Relaxed structures from a DFT study of these cases:
- an As vacancy with added O near the interface of Al2O3 on cation-terminated In0.5Ga0.5As(001)
- an As vacancy near the interface of Al2O3 on cation-terminated In0.5Ga0.5As(001)

They can include metastable forms and reference structures, such as a clean host or a free molecule. Learned potentials proposed many of the starting structures, and made any amorphous part.

A periodic cell (Al58As47Ga28H2In28O99, net moment 1 μB), relaxed in r2SCAN:
262
Lattice="11.849 0 0 0 11.7451 0 0.4268 0.5867 31.418" pbc="T T T"
In 6.523 5.625 0.021
In 0.468 0.113 0.058
Ga 9.097 3.135 0.102
O 7.891 10.596 0.131
Ga 2.664 3.312 0.251
In 11.439 6.589 0.274
In 6.142 0.051 0.464
Ga 2.907 9.159 0.852
Ga 8.98 9.267 0.853
As 4.389 4.729 1.531
As 7.658 1.803 1.666
As 10.261 4.701 1.669
As 1.684 1.66 1.831
As 1.554 7.455 1.836
As 7.537 7.46 1.752
As 10.557 10.768 1.892
As 4.427 10.611 2.007
In 0.048 3.202 3.139
In 5.929 3.252 3.094
Ga 9.027 0.348 3.239
Ga 3.107 6.066 3.209
Ga 8.886 6.063 3.254
In 6 8.946 3.301
In 0.084 9.098 3.33
Ga 3.01 0.328 3.401
As 7.641 10.52 4.644
As 4.466 1.772 4.731
As 10.316 1.816 4.736
As 1.691 4.612 4.657
As 7.529 4.612 4.707
As 10.3 7.552 4.691
As 4.342 7.569 4.754
As 1.693 10.525 4.807
In 0.093 6.104 6.144
In 6.034 0.216 6.159
In 11.894 0.281 6.189
Ga 3.039 3.178 6.181
Ga 8.924 3.205 6.206
In 5.981 6.107 6.198
Ga 8.96 9.048 6.157
Ga 3.026 9.05 6.252
As 10.326 4.656 7.644
As 7.589 7.597 7.648
As 10.313 10.513 7.638
As 1.683 1.705 7.666
As 7.591 1.703 7.665
As 4.38 4.639 7.66
As 1.646 7.575 7.676
As 4.42 10.518 7.667
Ga 3.03 0.207 9.144
Ga 8.962 0.231 9.117
In 5.977 3.168 9.13
In 11.917 3.174 9.125
Ga 3.016 6.092 9.119
Ga 8.97 6.128 9.11
In 11.889 9.053 9.143
In 5.982 9.034 9.153
As 4.386 1.692 10.603
As 10.34 1.684 10.591
As 1.649 4.661 10.6
As 7.587 4.666 10.57
As 4.381 7.525 10.601
As 10.335 7.547 10.624
As 1.646 10.487 10.638
As 7.6 10.507 10.586
Ga 2.99 3.16 12.034
Ga 8.983 3.203 12.009
Ga 8.942 9.019 12.045
In 11.923 0.25 12.133
In 6.03 0.251 12.059
In 6.011 6.113 12.1
Ga 2.965 8.915 12.078
In 11.938 6.098 12.152
As 4.349 10.462 13.379
As 7.666 1.745 13.483
As 4.437 4.536 13.516
As 10.323 10.432 13.513
As 1.613 1.835 13.588
As 10.309 4.623 13.567
As 7.607 7.573 13.574
As 1.692 7.453 13.739
Ga 3.023 11.962 14.776
In 5.957 9.117 14.905
Ga 9.007 11.981 14.908
In 6.054 3.128 15.012
Ga 3.205 5.866 15.139
Ga 9.035 6.131 15.071
In 11.747 8.889 15.105
In 11.879 3.294 15.243
As 1.581 10.612 16.223
As 4.543 1.405 16.292
As 7.441 10.738 16.314
As 4.498 7.527 16.45
As 10.383 1.507 16.546
As 7.692 4.524 16.516
O 2.658 4.643 16.669
As 10.396 7.363 16.744
Ga 3.194 2.925 17.509
Ga 2.908 9.055 17.507
Ga 8.803 9.096 17.471
In 6.506 6.449 17.767
In 0.528 0.457 18.033
Ga 8.911 2.804 17.998
In 1.708 5.763 18.12
O 1.537 7.814 18.143
In 6.123 0.378 18.288
O 1.648 2.274 18.441
O 7.415 8.174 18.406
O 7.86 1.505 18.93
O 4.365 3.381 18.904
H 9.662 3.686 19.029
O 3.031 10.006 19.025
O 8.775 10.198 19.103
O 3.388 6.023 19.497
O 4.375 0.744 19.597
O 0.827 4.698 19.683
Al 0.971 8.414 19.684
Al 7.28 9.336 19.747
O 5.832 10.335 19.702
Al 4.664 4.849 19.774
O 6.095 5.886 19.781
O 11.348 9.32 19.816
Al 1.214 2.992 20.003
O 11.715 11.777 19.964
Al 10.187 10.719 20.105
Al 4.108 10.806 20.117
Al 4.419 2.271 20.563
O 11.912 7.132 20.628
Al 8.05 1.515 20.738
O 11.541 2.567 20.777
O 6.317 2.259 20.899
O 2.308 8.345 20.876
O 2.641 2.956 21.041
Al 3.162 6.86 21.02
O 9.632 0.573 21.093
Al 0.502 5.572 21.188
O 7.236 8.258 21.2
Al 6.263 6.753 21.348
O 4.779 4.066 21.36
Al 10.939 8.468 21.433
O 8.61 3.147 21.491
O 9.558 9.711 21.495
Al 11.482 0.894 21.614
O 3.264 10.65 21.784
Al 10.346 3.328 21.899
Al 6.788 3.722 21.915
O 2.173 5.672 21.936
O 7.394 11.969 21.91
O 4.614 6.956 21.963
O 10.98 4.979 22.146
O 4.346 1.253 22.173
O 1.304 0.959 22.37
Al 3.113 4.098 22.41
O 6.975 5.478 22.354
Al 2.191 9.3 22.394
O 9.87 7.469 22.478
Al 8.461 8.638 22.534
O 0.367 9.157 22.499
Al 6.029 1.125 22.601
Al 9.034 11.5 22.778
Al 2.925 12.127 22.807
O 10.91 11.51 23.041
O 11.065 2.371 23.211
O 6.566 2.733 23.361
Al 10.302 6.07 23.447
O 1.645 3.782 23.579
O 2.896 8.116 23.57
O 4.193 4.774 23.687
O 8.553 10.023 23.722
Al 1.094 2.09 23.775
Al 3.833 6.581 23.819
Al 11.87 10.305 23.829
O 8.88 1.2 23.92
O 7.613 7.733 23.854
Al 7.291 6.031 24.05
O 1.854 10.376 24.046
O 8.984 5.218 24.22
O 2.836 1.316 24.347
O 6.206 0.488 24.367
O 11.776 6.388 24.399
Al 7.38 1.794 24.591
Al 1.208 5.136 24.706
O 5.32 6.843 24.716
Al 10.353 1.695 24.863
Al 2.436 8.996 25.048
Al 8.196 8.973 25.127
O 12.13 1.466 25.208
Al 5.082 4.631 25.223
O 6.837 4.806 25.239
O 2.652 5.979 25.227
O 11.056 9.59 25.218
O 6.38 9.571 25.409
O 9.503 7.599 25.556
Al 8.578 4.162 25.69
Al 11.429 7.8 25.685
O 10.278 3.379 25.751
Al 6.105 11.254 25.845
Al 3.722 1.468 25.877
Al 5.429 8.179 25.893
O 4.668 3.023 25.955
O 7.868 2.541 26.057
O 1.277 8.336 26.172
O 3.754 8.77 26.176
O 9.779 0.517 26.251
O 1.069 4.323 26.284
O 4.597 11.813 26.536
O 8.622 9.724 26.715
Al 10.314 10.528 26.693
Al 0.766 1.067 26.825
O 4.563 5.364 26.875
Al 2.652 5.122 27.003
O 11.178 6.583 27.03
Al 9.412 6.667 27.049
O 2.421 1.503 27.116
Al 11.45 3.684 27.071
O 6.612 7.48 27.069
O 12.121 11.193 27.051
O 8.765 5.051 27.242
O 6.971 12.074 27.199
Al 8.492 1.287 27.351
Al 2.627 8.118 27.562
Al 4.887 3.67 27.724
O 11.573 2.086 27.85
O 1.949 6.474 27.956
Al 7.66 8.845 28.044
Al 5.632 6.337 28.105
O 3.133 3.826 28.192
O 10.853 9.459 28.205
O 6.303 4.618 28.447
Al 12.142 6.222 28.434
O 4.199 7.575 28.364
O 6.086 9.709 28.449
Al 5.442 12.119 28.356
O 4.937 2.103 28.467
O 8.847 2.672 28.524
O 8.894 7.469 28.466
Al 0.388 10.432 28.609
Al 8.048 4.224 28.708
O 11.783 4.509 28.669
O 1.987 9.54 28.662
Al 3.103 1.966 28.754
O 9.258 12.053 28.804
O 3.737 11.91 29.145
Al 10.57 1.434 29.21
Al 5.208 8.562 29.423
Al 10.022 8.481 29.46
O 8.468 9.508 29.524
O 6.191 7.103 29.737
O 11.466 7.192 29.672
O 11.766 11.789 29.706
Al 3.044 10.478 29.754
Al 8.1 11.167 29.787
O 6.543 12.036 29.83
O 1.737 2.144 29.906
Al 0.652 3.547 30.014
O 8.336 4.744 30.428
O 10.904 2.691 30.557
O 4.184 9.369 30.575
H 4.127 3.258 30.69
O 1.497 4.661 31.068
O 10.468 8.799 31.187
O 2.141 10.773 31.234

A periodic cell (Al58As47Ga28H2In28O99, net moment 1 μB), relaxed in r2SCAN:
262
Lattice="11.849 0 0 0 11.7451 0 0.4268 0.5867 31.418" pbc="T T T"
In 6.531 5.645 0.019
In 0.471 0.126 0.056
Ga 9.104 3.151 0.102
O 7.898 10.611 0.127
Ga 2.671 3.328 0.245
In 11.448 6.614 0.27
In 6.155 0.076 0.462
Ga 8.994 9.291 0.85
Ga 2.919 9.185 0.853
As 4.401 4.753 1.53
As 7.672 1.825 1.67
As 10.28 4.724 1.668
As 1.7 1.68 1.83
As 1.567 7.481 1.836
As 7.555 7.484 1.752
As 10.57 10.792 1.893
As 4.444 10.638 2.007
In 0.081 3.237 3.14
In 5.954 3.289 3.094
Ga 9.052 0.383 3.243
Ga 3.133 6.105 3.206
Ga 8.912 6.093 3.253
In 6.028 8.983 3.301
In 0.11 9.132 3.33
Ga 3.037 0.364 3.402
As 7.67 10.558 4.649
As 4.497 1.811 4.732
As 10.345 1.854 4.737
As 7.557 4.648 4.71
As 1.726 4.657 4.659
As 10.328 7.589 4.693
As 4.37 7.608 4.756
As 1.72 10.563 4.807
In 0.128 6.149 6.147
In 6.076 0.269 6.163
In 11.93 0.325 6.191
Ga 3.087 3.237 6.181
Ga 8.962 3.25 6.209
In 6.018 6.154 6.198
Ga 8.998 9.093 6.161
Ga 3.063 9.101 6.253
As 1.715 1.779 7.649
As 7.627 7.643 7.65
As 10.351 10.561 7.648
As 7.636 1.752 7.677
As 4.445 4.678 7.68
As 10.359 4.707 7.651
As 1.688 7.619 7.676
As 4.457 10.579 7.665
Ga 3.082 0.313 9.115
Ga 9.008 0.285 9.135
In 11.952 3.228 9.131
Ga 3.067 6.142 9.114
Ga 9.005 6.182 9.122
In 6.029 9.096 9.142
In 11.934 9.097 9.145
In 6.065 3.232 9.173
As 4.445 1.763 10.618
As 10.381 1.751 10.62
As 1.697 4.709 10.596
As 7.683 4.719 10.643
As 4.438 7.579 10.583
As 10.37 7.598 10.632
As 1.686 10.61 10.575
As 7.636 10.564 10.593
Ga 3.061 3.247 12.047
Ga 3.03 9.065 11.958
In 6.097 0.329 12.079
In 11.962 0.298 12.134
Ga 9.092 3.265 12.121
In 11.978 6.138 12.136
In 6.038 6.157 12.123
Ga 8.971 9.072 12.054
As 4.44 10.485 13.363
As 7.669 1.856 13.543
As 10.313 10.536 13.512
As 1.725 1.827 13.572
As 4.386 4.685 13.575
As 7.675 7.589 13.584
As 1.657 7.724 13.551
As 10.523 4.636 13.724
Ga 3.097 11.934 14.78
Ga 9.049 0.354 14.947
In 6.045 9.156 14.919
Ga 3.06 6.258 14.951
In 5.982 3.22 15.058
Ga 9.103 6.149 15.1
In 11.709 8.968 15.078
In 0.306 3.184 15.361
As 1.604 10.585 16.201
As 4.571 1.383 16.312
As 7.515 10.789 16.329
As 4.53 7.583 16.436
As 7.729 4.527 16.515
As 10.484 1.532 16.629
O 1.922 3.952 16.738
As 10.436 7.409 16.749
Ga 2.891 9.022 17.52
Ga 8.81 9.098 17.483
Ga 3.05 2.652 17.605
In 6.511 6.427 17.75
Ga 8.939 2.812 18.039
In 1.774 5.661 17.95
O 1.551 7.745 18.126
In 0.54 11.991 18.134
In 6.139 0.357 18.304
O 7.406 8.162 18.381
O 1.665 1.941 18.661
O 7.879 1.5 18.939
O 4.264 3.327 18.888
O 2.992 10.027 19.004
H 9.63 3.736 19.073
O 8.741 10.178 19.127
O 3.385 5.977 19.423
O 4.38 0.714 19.592
O 0.866 4.611 19.624
Al 0.909 8.305 19.645
Al 4.641 4.789 19.735
O 6.072 5.838 19.75
Al 7.251 9.298 19.743
O 5.805 10.294 19.693
O 11.296 9.232 19.777
Al 1.197 2.907 20.048
Al 10.154 10.654 20.139
Al 4.086 10.782 20.109
O 11.685 11.663 20.051
Al 4.389 2.225 20.58
O 11.867 7.052 20.61
Al 8.031 1.477 20.752
O 11.502 2.506 20.785
O 2.264 8.291 20.831
O 6.293 2.211 20.893
Al 3.138 6.811 20.952
O 9.598 0.528 21.12
O 2.627 2.908 21.09
Al 0.498 5.487 21.116
O 7.214 8.211 21.187
O 4.774 4.03 21.334
Al 6.234 6.708 21.321
Al 10.912 8.396 21.42
O 8.583 3.108 21.497
O 9.545 9.64 21.502
Al 11.446 0.844 21.647
O 3.23 10.606 21.766
Al 10.319 3.282 21.9
Al 6.751 3.683 21.9
O 2.161 5.627 21.886
O 4.58 6.927 21.92
O 7.365 11.93 21.923
O 10.985 4.923 22.117
O 4.323 1.186 22.177
O 6.961 5.441 22.329
Al 2.157 9.251 22.35
O 1.273 0.919 22.388
Al 3.092 4.075 22.411
O 9.841 7.407 22.472
Al 8.439 8.591 22.533
O 0.335 9.111 22.481
Al 6.003 1.084 22.614
Al 8.995 11.48 22.806
Al 2.891 12.069 22.821
O 10.87 11.476 23.07
O 11.04 2.338 23.22
O 6.534 2.704 23.354
Al 10.316 6.009 23.415
O 2.861 8.087 23.545
O 1.626 3.761 23.583
O 4.179 4.763 23.662
O 8.522 9.983 23.717
Al 1.084 2.066 23.78
Al 3.803 6.563 23.784
Al 11.845 10.261 23.817
O 8.85 1.184 23.935
O 7.581 7.693 23.851
Al 7.334 5.978 24.01
O 1.831 10.352 24.019
O 8.995 5.165 24.195
O 2.821 1.293 24.349
O 6.188 0.468 24.379
O 11.759 6.356 24.396
Al 7.348 1.787 24.599
Al 1.192 5.109 24.71
O 5.259 6.811 24.728
Al 10.337 1.674 24.869
Al 2.414 8.972 25.026
Al 8.167 8.94 25.128
O 12.115 1.46 25.216
Al 5.064 4.683 25.218
O 6.832 4.805 25.224
O 2.639 5.95 25.22
O 11.036 9.56 25.215
O 6.355 9.549 25.407
O 9.472 7.574 25.556
Al 8.569 4.144 25.694
Al 11.405 7.773 25.676
O 10.261 3.359 25.762
Al 3.716 1.475 25.873
O 4.648 3.046 25.944
Al 5.4 8.156 25.888
Al 6.09 11.233 25.856
O 7.845 2.533 26.064
O 1.257 8.315 26.156
O 3.728 8.765 26.162
O 9.765 0.501 26.255
O 1.052 4.311 26.293
O 4.588 11.818 26.541
O 8.603 9.708 26.709
Al 10.299 10.51 26.686
Al 0.757 1.056 26.828
O 4.548 5.372 26.889
Al 2.637 5.116 27.003
O 11.157 6.574 27.033
O 12.109 11.181 27.046
O 2.412 1.502 27.113
Al 11.436 3.671 27.078
Al 9.391 6.658 27.056
O 6.592 7.475 27.07
O 8.75 5.041 27.241
O 6.963 12.06 27.204
Al 8.481 1.278 27.355
Al 2.609 8.117 27.554
Al 4.877 3.673 27.715
O 11.566 2.076 27.857
O 1.934 6.472 27.953
Al 7.643 8.84 28.043
Al 5.616 6.337 28.114
O 3.122 3.823 28.193
O 10.835 9.455 28.203
Al 12.127 6.218 28.433
O 4.182 7.585 28.363
O 6.073 9.714 28.446
Al 5.432 12.119 28.355
O 4.929 2.105 28.457
O 8.834 2.667 28.529
O 6.291 4.618 28.452
O 8.876 7.463 28.473
Al 12.22 10.429 28.609
Al 3.096 1.966 28.748
Al 8.035 4.22 28.712
O 11.771 4.505 28.672
O 1.971 9.539 28.661
O 9.25 12.05 28.807
O 3.726 11.913 29.144
Al 10.562 1.429 29.216
Al 5.193 8.569 29.42
Al 10.008 8.481 29.46
O 8.451 9.504 29.526
O 6.175 7.11 29.74
O 11.45 7.189 29.672
O 11.76 11.787 29.709
Al 3.029 10.481 29.75
Al 8.088 11.165 29.785
O 6.533 12.039 29.833
O 1.735 2.146 29.91
Al 0.65 3.551 30.015
O 8.335 4.753 30.429
O 10.902 2.692 30.562
O 4.175 9.38 30.574
H 4.137 3.282 30.684
O 1.499 4.667 31.064
O 10.477 8.822 31.179
O 2.14 10.786 31.237

A periodic cell (Al58As47Ga28H2In28O99, charge -1), relaxed in r2SCAN:
262
Lattice="11.849 0 0 0 11.7451 0 0.4268 0.5867 31.418" pbc="T T T"
In 6.521 5.648 0.02
In 0.463 0.136 0.056
Ga 9.098 3.157 0.101
O 7.889 10.613 0.12
Ga 2.662 3.339 0.25
In 11.44 6.614 0.268
In 6.149 0.08 0.46
Ga 2.909 9.194 0.849
Ga 8.984 9.293 0.849
As 4.39 4.76 1.535
As 7.662 1.831 1.669
As 10.269 4.728 1.67
As 1.687 1.689 1.83
As 1.556 7.491 1.834
As 7.541 7.489 1.753
As 10.558 10.796 1.892
As 4.434 10.644 2.006
In 5.941 3.29 3.105
Ga 9.039 0.384 3.249
In 0.065 3.238 3.154
Ga 3.115 6.111 3.216
Ga 8.897 6.098 3.26
In 6.014 8.988 3.31
In 0.094 9.135 3.338
Ga 3.022 0.368 3.406
As 4.48 1.812 4.738
As 10.329 1.854 4.746
As 1.707 4.661 4.667
As 7.542 4.653 4.716
As 10.312 7.591 4.699
As 7.653 10.563 4.656
As 4.355 7.613 4.763
As 1.704 10.568 4.811
In 6.056 0.269 6.183
In 11.914 0.325 6.211
Ga 3.069 3.238 6.196
Ga 8.944 3.252 6.225
In 0.102 6.146 6.168
In 6 6.155 6.215
Ga 8.978 9.093 6.176
Ga 3.043 9.105 6.268
As 1.694 1.786 7.662
As 7.615 1.757 7.687
As 4.426 4.677 7.69
As 10.332 4.707 7.673
As 1.67 7.616 7.682
As 7.607 7.645 7.663
As 4.434 10.582 7.682
As 10.334 10.557 7.659
Ga 3.059 0.323 9.145
Ga 8.991 0.288 9.15
Ga 3.045 6.138 9.136
In 6.048 3.238 9.2
In 11.932 3.23 9.162
Ga 8.973 6.179 9.159
In 6 9.089 9.166
In 11.912 9.083 9.165
As 4.415 1.787 10.641
As 10.356 1.75 10.636
As 1.674 4.715 10.621
As 4.415 7.566 10.603
As 1.666 10.595 10.58
As 7.616 10.564 10.593
As 7.643 4.728 10.683
As 10.358 7.583 10.657
Ga 2.994 9.043 11.985
In 6.08 0.341 12.079
In 11.94 0.277 12.141
Ga 3.044 3.279 12.11
Ga 8.948 9.068 12.064
Ga 9.074 3.274 12.155
In 5.969 6.137 12.2
In 11.961 6.124 12.199
As 4.439 10.476 13.339
As 10.258 10.554 13.518
As 1.698 1.805 13.563
As 7.633 1.865 13.552
As 7.662 7.581 13.59
As 1.651 7.715 13.592
As 4.278 4.749 13.69
As 10.526 4.585 13.771
Ga 3.107 11.933 14.752
In 6.052 9.182 14.917
Ga 9.049 0.413 14.992
In 11.657 8.956 15.046
In 5.946 3.253 15.053
Ga 9.09 6.123 15.111
Ga 2.874 6.261 15.227
In 0.252 3.004 15.448
As 1.582 10.575 16.131
As 4.593 1.351 16.292
As 7.532 10.779 16.323
As 4.561 7.685 16.444
As 7.715 4.517 16.524
As 10.51 1.345 16.727
O 1.827 3.675 16.783
As 10.433 7.405 16.75
Ga 2.863 9.057 17.509
Ga 8.817 9.095 17.488
Ga 3.053 2.546 17.618
In 1.817 5.639 17.725
In 6.486 6.441 17.72
Ga 8.983 2.748 17.995
O 1.573 7.804 18.127
In 6.159 12.084 18.261
O 7.434 8.137 18.39
In 1.039 11.627 18.438
O 1.765 1.794 18.775
O 7.866 1.485 18.936
O 4.27 3.295 18.887
H 9.615 3.701 19.047
O 2.82 10.253 18.975
O 8.715 10.178 19.153
O 3.39 5.968 19.374
O 4.438 0.706 19.599
O 0.902 4.595 19.559
Al 0.877 8.254 19.627
Al 4.638 4.782 19.698
O 6.074 5.832 19.734
Al 7.222 9.278 19.727
O 5.72 10.193 19.665
O 11.278 9.211 19.757
Al 1.215 2.897 20.02
Al 10.154 10.658 20.133
Al 4.072 10.797 20.108
O 11.736 11.6 20.144
Al 4.397 2.234 20.565
O 11.862 7.039 20.62
Al 8.038 1.477 20.735
O 11.524 2.495 20.775
O 2.277 8.306 20.784
O 6.299 2.209 20.903
Al 3.142 6.805 20.891
Al 0.518 5.458 21.048
O 9.614 0.532 21.11
O 2.634 2.912 21.096
O 7.214 8.211 21.189
O 4.785 4.041 21.314
Al 6.229 6.704 21.296
Al 10.91 8.397 21.416
O 8.591 3.109 21.486
O 9.564 9.655 21.519
Al 11.461 0.846 21.665
O 3.224 10.61 21.757
Al 10.332 3.276 21.868
Al 6.756 3.69 21.884
O 2.168 5.633 21.851
O 4.572 6.935 21.894
O 7.373 11.927 21.91
O 11.005 4.915 22.081
O 4.328 1.182 22.172
O 6.969 5.449 22.313
Al 2.157 9.246 22.322
O 1.285 0.923 22.404
Al 3.102 4.09 22.387
O 9.838 7.405 22.464
Al 8.438 8.595 22.526
O 0.34 9.114 22.471
Al 6.013 1.098 22.591
Al 9.001 11.478 22.794
Al 2.9 12.074 22.828
O 10.871 11.491 23.097
O 11.047 2.344 23.207
O 6.541 2.72 23.347
Al 10.341 5.996 23.375
O 2.858 8.095 23.527
O 1.636 3.776 23.577
O 4.185 4.778 23.643
Al 3.808 6.575 23.743
O 8.517 9.987 23.715
Al 1.1 2.082 23.777
Al 11.853 10.264 23.809
O 8.852 1.189 23.924
O 7.581 7.697 23.85
Al 7.371 5.977 23.983
O 1.835 10.359 24.014
O 9.02 5.165 24.175
O 6.193 0.479 24.369
O 2.834 1.305 24.352
O 11.761 6.36 24.383
Al 7.353 1.798 24.585
Al 1.2 5.119 24.698
O 5.24 6.82 24.724
Al 10.346 1.673 24.848
Al 2.414 8.974 25.01
Al 8.165 8.944 25.122
O 12.124 1.483 25.213
Al 5.07 4.728 25.203
O 6.845 4.83 25.21
O 2.645 5.959 25.21
O 11.04 9.562 25.207
O 6.353 9.559 25.404
O 9.469 7.584 25.556
Al 8.578 4.151 25.682
Al 11.403 7.774 25.662
O 10.265 3.362 25.753
Al 6.095 11.247 25.845
Al 3.727 1.5 25.87
O 4.653 3.077 25.933
Al 5.396 8.164 25.878
O 7.847 2.544 26.053
O 1.257 8.319 26.144
O 9.771 0.508 26.245
O 3.726 8.78 26.153
O 1.055 4.325 26.285
O 4.597 11.839 26.538
O 8.604 9.718 26.702
Al 10.303 10.517 26.674
Al 0.765 1.069 26.82
O 4.553 5.395 26.887
Al 2.64 5.132 26.99
O 11.159 6.583 27.025
O 12.114 11.193 27.036
O 2.418 1.518 27.109
Al 11.44 3.678 27.066
Al 9.392 6.667 27.052
O 6.59 7.49 27.065
O 8.755 5.049 27.232
O 6.969 12.07 27.197
Al 8.487 1.289 27.343
Al 2.609 8.132 27.544
Al 4.88 3.692 27.701
O 11.57 2.085 27.85
O 1.936 6.485 27.946
Al 7.644 8.852 28.036
Al 5.616 6.353 28.11
O 3.126 3.841 28.184
O 10.838 9.467 28.196
Al 5.435 12.138 28.346
O 4.932 2.123 28.446
O 6.296 4.633 28.443
Al 12.13 6.228 28.426
O 4.181 7.604 28.357
O 6.078 9.727 28.448
O 8.838 2.679 28.517
O 8.877 7.472 28.469
Al 12.222 10.443 28.6
Al 3.099 1.986 28.744
Al 8.038 4.23 28.703
O 11.772 4.514 28.663
O 1.974 9.555 28.652
O 9.25 12.063 28.802
O 3.731 11.93 29.14
Al 10.564 1.441 29.208
Al 5.193 8.583 29.417
Al 10.009 8.491 29.454
O 8.456 9.518 29.516
O 6.17 7.12 29.739
O 11.454 7.2 29.665
Al 3.031 10.498 29.744
O 11.761 11.798 29.701
Al 8.087 11.177 29.777
O 6.535 12.056 29.826
O 1.735 2.159 29.903
Al 0.648 3.561 30.009
O 8.333 4.759 30.422
O 10.9 2.702 30.555
O 4.173 9.394 30.57
H 4.125 3.292 30.683
O 1.494 4.68 31.057
O 10.467 8.824 31.176
O 2.138 10.799 31.228
